Computed values

We ran PET-OMat-S (machine-learned potential) on K2InBiI5Br (P1, #1) and found that its enthalpy of formation is -1.05 eV per atom. We ran rev-vdW-DF2 on HfPt8 (I4/mmm, #139) (remark: doubtful: it includes the strain energy of another functional's geometry) and found that its enthalpy of formation is -0.56 eV per atom. When Sr2Zr3O8 (C2/m, #12) is calculated with PBEsol (remark: doubtful: two programs disagree under PBEsol), the enthalpy of formation is -3.36 eV per atom. We ran RPA@r2SCAN on WSi (P213) and found that its enthalpy of formation is -0.14 eV per atom. We ran HSE06 on NiAl5 (C2/m, #12) and found that its enthalpy of formation is -0.14 eV per atom. We ran LDA on Y2Cl2I3Br (P1, #1) and found that its enthalpy of formation is -2.08 eV per atom. When CaAg2Ga (R-3m, #166) is calculated with r2SCAN+SOC, the enthalpy of formation is -0.25 eV per atom. We ran OFR2 on Sc3ZnGa3Ge2 (P-62m) (remark: doubtful: it includes the strain energy of another functional's geometry) and found that its enthalpy of formation is -0.56 eV per atom. We ran revTPSS on Ni3In2Bi (P-6m2) (remark: doubtful: it includes the strain energy of another functional's geometry) and found that its enthalpy of formation is -0.10 eV per atom. When CsH2I (Pmmn, #59) is calculated with optB88-vdW, the enthalpy of formation is -0.95 eV per atom. We ran r2SCAN on Ta3CuAl2 (Pm, #6) and found that its enthalpy of formation is -0.04 eV per atom. When CoAl2 (Cmcm, #63) is calculated with HSE06, the enthalpy of formation is -0.21 eV per atom.